{"formula": "hydroxylated monoclinic HfO2(-111), with 2.3 terminal OH and 2.3 bridging OH per nm²", "case": "reaction O-H* + MoO2Cl2 → O-MoO2Cl* + HCl at a full inhibitor layer of butanethiol (bound by BuSH + OH* → C4H9S* + H2O; 3.8 per nm²), 1.31 nm² cell, gas at 10 Pa", "xc": "transition-state theory on r²SCAN+rVV10", "remark": "not checked against measurements; from a constrained structure, not a true saddle; the inhibitors move aside, over an unknown barrier; the products lie above the transition state; with estimated vibrations", "log10 of the prefactor of the reaction from the adsorbed state in s⁻¹ (400 °C)": 13.0, "log10 of the rate constant of the reaction from the adsorbed state in s⁻¹ (400 °C)": 2.9}
{"formula": "clean TiN(100)", "case": "reaction [C3H4F3S]* + Ru(EtCp)2 → EtCp* + [C3H4F3S]Ru(EtCp) (Ru(EtCp)2 = bis(ethylcyclopentadienyl)ruthenium) at a full inhibitor layer of CF3C2H4SH (bound by CF3C2H4SH → C3H4SF3* + ½ H2; 5.6 per nm²), 1.78 nm² cell, gas at 10 Pa", "xc": "transition-state theory on r²SCAN+rVV10", "remark": "not checked against measurements; from a constrained structure, not a true saddle; with estimated vibrations", "log10 of the prefactor of the reaction from the adsorbed state in s⁻¹ (250 °C)": 13.5, "log10 of the rate constant of the reaction from the adsorbed state in s⁻¹ (250 °C)": -104.0}
{"formula": "clean Rh(111) surface", "case": "reaction HfCl4 → HfCl3* + Cl* at a full inhibitor layer of butanethiol (bound by BuSH → C4H9S* + ½ H2; 7.0 per nm²), less one molecule per cell,, 0.99 nm² cell, gas at 10 Pa", "xc": "transition-state theory on r²SCAN+rVV10", "remark": "not checked against measurements; from a constrained structure, not a true saddle; r2SCAN+rVV10's magnetism here may be an artefact; the inhibitors move aside, over an unknown barrier; the reference layer relaxed to a lower form; the top may be a constrained point on the way into the layer; with estimated vibrations", "log10 of the prefactor of the reaction from the adsorbed state in s⁻¹ (250 °C)": 12.5, "log10 of the rate constant of the reaction from the adsorbed state in s⁻¹ (250 °C)": -16.6}
{"formula": "clean Ru(0001) surface", "case": "reaction Hf(NMe2)4 → Hf(NMe2)3* + NMe2* (Hf(NMe2)4 = tetrakis(dimethylamido)hafnium) at a full inhibitor layer of CF3C2H4SH (bound by CF3C2H4SH → C3H4SF3* + ½ H2; 5.7 per nm²), 1.57 nm² cell, gas at 10 Pa", "xc": "transition-state theory on r²SCAN+rVV10", "remark": "not checked against measurements; a surface atom is drawn up, over an unknown barrier; from a constrained structure, not a true saddle; the inhibitors move aside, over an unknown barrier; with estimated vibrations", "log10 of the prefactor of the reaction from the adsorbed state in s⁻¹ (250 °C)": 8.6, "log10 of the rate constant of the reaction from the adsorbed state in s⁻¹ (250 °C)": -58.5}
{"formula": "amorphous WO3, OH coverage 4.1 nm⁻² (native WOx model)", "case": "reaction O-[C6H11]* + HfCl4 → O-HfCl3* + [C6H11]Cl at a full inhibitor layer of 3-hexyne (bound by hexyne + H* → C6H11*; 2.7 per nm²), 1.46 nm² cell, gas at 10 Pa", "xc": "transition-state theory on r²SCAN+rVV10", "remark": "not checked against measurements; from a constrained structure, not a true saddle; one patch of a glass that a learned potential made; with estimated vibrations", "log10 of the prefactor of the reaction from the adsorbed state in s⁻¹ (250 °C)": 13.1, "log10 of the rate constant of the reaction from the adsorbed state in s⁻¹ (250 °C)": -5.8}
{"formula": "Si(100)-2×1 fully covered by H–Si–Si–NH2 dimers with the same orientation along the row", "case": "reaction Si-H* + HfCl4 → Si-HfCl3* + HCl, 1.18 nm² cell, gas at 10 Pa", "xc": "transition-state theory on r²SCAN+rVV10", "remark": "this method missed its lab check on sticking probabilities; with estimated vibrations", "log10 of the prefactor of the reaction from the adsorbed state in s⁻¹ (250 °C)": 14.5, "log10 of the rate constant of the reaction from the adsorbed state in s⁻¹ (250 °C)": -7.0}
{"formula": "clean Mo(110) surface", "case": "reaction MoO2Cl2 → MoOCl2* + O* at a full inhibitor layer of pinacolborane (bound by HBpin → BC6H12O2* + ½ H2; 2.6 per nm²), 1.54 nm² cell, gas at 10 Pa", "xc": "transition-state theory on r²SCAN+rVV10", "remark": "not checked against measurements; from a constrained structure, not a true saddle; the adsorbed precursor is ionized, so this holds only at about one per cell; the top may be a constrained point on the way into the layer; with estimated vibrations", "log10 of the prefactor of the reaction from the adsorbed state in s⁻¹ (400 °C)": 11.8, "log10 of the rate constant of the reaction from the adsorbed state in s⁻¹ (400 °C)": 0.8}
{"formula": "hydroxylated wurtzite ZnO(0001), with 5.6 bridging OH per nm²", "case": "reaction [C6H5N]H* + Ru(EtCp)2 → [C6H5N]Ru(EtCp)* + EtCpH (Ru(EtCp)2 = bis(ethylcyclopentadienyl)ruthenium) at a full inhibitor layer of aniline (bound by aniline + OH* → C6H6N* + H2O; 4.9 per nm²), less one molecule per cell,, 1.44 nm² cell, gas at 10 Pa", "xc": "transition-state theory on r²SCAN+rVV10", "remark": "not checked against measurements; from a constrained structure, not a true saddle; the polar slab has an unscreened field; with estimated vibrations", "log10 of the prefactor of the reaction from the adsorbed state in s⁻¹ (250 °C)": 13.6, "log10 of the rate constant of the reaction from the adsorbed state in s⁻¹ (250 °C)": -47.9}
{"formula": "bare Cu(111)", "case": "reaction [C4H7O2]* + Ru(EtCp)2 → EtCp* + [C4H7O2]Ru(EtCp)* (Ru(EtCp)2 = bis(ethylcyclopentadienyl)ruthenium) at a full inhibitor layer of butanoic acid (bound by nPrCOOH → C4H7O2* + ½ H2; 6.1 per nm²), less one molecule per cell,, 1.48 nm² cell, gas at 10 Pa", "xc": "transition-state theory on r²SCAN+rVV10", "remark": "not checked against measurements; a surface atom is drawn up, over an unknown barrier; from a constrained structure, not a true saddle; with estimated vibrations", "log10 of the prefactor of the reaction from the adsorbed state in s⁻¹ (250 °C)": 13.9, "log10 of the rate constant of the reaction from the adsorbed state in s⁻¹ (250 °C)": -42.8}
{"formula": "methylated amorphous SiO2 with 2.8 Si-CH3/nm² and 1.4 OH/nm² (model of SiOCH)", "case": "reaction O-H* + CoCp(CO)2 → O-Co(CO)2* + CpH (CoCp(CO)2 = dicarbonyl(cyclopentadienyl)cobalt) at a full inhibitor layer of acetic acid (bound by AcOH + OH* → C2H3O2* + H2O; 0.7 per nm²), 1.45 nm² cell, gas at 10 Pa", "xc": "transition-state theory on r²SCAN+rVV10", "remark": "not checked against measurements; one patch of a glass that a learned potential made; the slab may have a lower form; with estimated vibrations", "log10 of the prefactor of the reaction from the adsorbed state in s⁻¹ (250 °C)": 12.3, "log10 of the rate constant of the reaction from the adsorbed state in s⁻¹ (250 °C)": -11.6}
{"formula": "a-MoO3 surface (4.1 OH nm⁻²) representing the native oxide of molybdenum", "case": "reaction O-H* + Hf(NMe2)4 → O-Hf(NMe2)3* + HNMe2 (Hf(NMe2)4 = tetrakis(dimethylamido)hafnium) at a full inhibitor layer of 3-hexyne (bound by hexyne + H* → C6H11*; 2.7 per nm²), 1.46 nm² cell, gas at 10 Pa", "xc": "transition-state theory on r²SCAN+rVV10", "remark": "not checked against measurements; a lower path may exist; from a constrained structure, not a true saddle; one patch of a glass that a learned potential made; the true top may be higher; with estimated vibrations", "log10 of the prefactor of the reaction from the adsorbed state in s⁻¹ (250 °C)": 11.8}
{"formula": "clean Pt(111) surface", "case": "reaction [C5H4N]* + Ru(tmm)(CO)3 → [C5H4N]Ru(tmm)(CO)2* + CO (Ru(tmm)(CO)3 = tricarbonyl(trimethylenemethane)ruthenium) at a full inhibitor layer of pyridine (bound by pyridine → C5H4N* + ½ H2; 4.2 per nm²), less one molecule per cell,, 1.67 nm² cell, gas at 10 Pa", "xc": "transition-state theory on r²SCAN+rVV10", "remark": "not checked against measurements; from a constrained structure, not a true saddle; with estimated vibrations", "log10 of the prefactor of the reaction from the adsorbed state in s⁻¹ (250 °C)": 11.8, "log10 of the rate constant of the reaction from the adsorbed state in s⁻¹ (250 °C)": -22.8}
{"formula": "bare W(110)", "case": "reaction [C4H9S]* + SiH3(NiPr2) → NiPr2* + [C4H9S]SiH3 (SiH3(NiPr2) = (diisopropylamino)silane) at a full inhibitor layer of butanethiol (bound by BuSH → C4H9S* + ½ H2; 6.1 per nm²), 1.48 nm² cell, gas at 10 Pa", "xc": "transition-state theory on r²SCAN+rVV10", "remark": "not checked against measurements; from a constrained structure, not a true saddle; with estimated vibrations", "log10 of the prefactor of the reaction from the adsorbed state in s⁻¹ (250 °C)": 12.0, "log10 of the rate constant of the reaction from the adsorbed state in s⁻¹ (250 °C)": -61.2}
{"formula": "adsorbate-free amorphous Al2O3", "case": "reaction Ru(tmm)(CO)3 → Ru(tmm)(CO)2* + CO (Ru(tmm)(CO)3 = tricarbonyl(trimethylenemethane)ruthenium) at a full inhibitor layer of aniline (bound by aniline → C6H6N* + H*; 2.7 per nm²), 1.11 nm² cell, gas at 10 Pa", "xc": "transition-state theory on r²SCAN+rVV10", "remark": "not checked against measurements; an unconfirmed saddle; one patch of a glass that a learned potential made; with estimated vibrations", "log10 of the prefactor of the reaction from the adsorbed state in s⁻¹ (250 °C)": 14.2, "log10 of the rate constant of the reaction from the adsorbed state in s⁻¹ (250 °C)": -11.5}
{"formula": "uncovered cubic TaN(100) in a distorted form", "case": "reaction Si(nPr)(OMe)3 → C6H15O3Si* + H* (by C-H scission, with the H going to the surface's N; Si(nPr)(OMe)3 = trimethoxy(propyl)silane), 1.54 nm² cell, gas at 10 Pa", "xc": "transition-state theory on r²SCAN+rVV10", "remark": "this method missed its lab check on sticking probabilities; a structure isn't fully relaxed; the ideal slab's distortion is peculiar to this cell; with estimated vibrations", "log10 of the prefactor of the reaction from the adsorbed state in s⁻¹ (250 °C)": 11.7, "log10 of the rate constant of the reaction from the adsorbed state in s⁻¹ (250 °C)": -2.0}
{"formula": "bare Co(0001)", "case": "reaction CoCp2 → Co(C5H5)* + C5H5* (CoCp2 = bis(cyclopentadienyl)cobalt) at a full inhibitor layer of acetic acid (bound by AcOH → C2H3O2* + ½ H2; 6.8 per nm²), less one molecule per cell,, 1.47 nm² cell, gas at 10 Pa", "xc": "transition-state theory on r²SCAN+rVV10", "remark": "not checked against measurements; a structure isn't fully relaxed; from a constrained structure, not a true saddle; its electronic state is in doubt; the inhibitors move aside, over an unknown barrier; with estimated vibrations", "log10 of the prefactor of the reaction from the adsorbed state in s⁻¹ (250 °C)": 11.2, "log10 of the rate constant of the reaction from the adsorbed state in s⁻¹ (250 °C)": -26.7}